Computed values

We ran r²SCAN on Ag5La6Pt (#65) and found that its crystallographic density Dx is 8.00 g/cm^3, its signed distance to the hull of all other phases (positive above) is 24 meV per atom, its cohesive energy of the solid is 4.05 eV/atom and its density of states at the Fermi level is 0.78 per eV per atom.
We ran r²SCAN on Ir2O7Sc2 (#227) and found that its crystallographic density Dx is 8.14 g/cm^3, its signed distance to the hull of all other phases (positive above) is 88 meV per atom, its cohesive energy of the solid is 6.00 eV/atom and its density of states at the Fermi level is 0.23 per eV per atom.
We ran r2SCAN+rVV10 on GeIn2N4Zn (#7) and found that its crystallographic density Dx is 6.63 g/cm^3, its signed distance to the hull of all other phases (positive above) is 15 meV per atom and its cohesive energy of the solid is 4.02 eV/atom.
We ran r²SCAN on CCu32 (#221) (no spin) and found that its crystallographic density Dx is 9.05 g/cm^3, its cohesive energy of the solid is 3.92 eV/atom and its density of states at the Fermi level is 0.329 per eV per atom.